tetragonal CuAlSe2 (P4_2/m, No. 84), Zn dopant on a Cu site, 1/8 substitution by DFT-r2SCAN (remark: doubtful: the cell's symmetry or starting geometry may have kept it from a lower structure) -> energy of substitution 1.06 eV
gamma-Mg2GeO4, Pb dopant on a Mg site, 1/16 substitution by DFT (LDA) (remark: doubtful: it includes the strain energy of another functional's geometry) -> energy of substitution 6.38 eV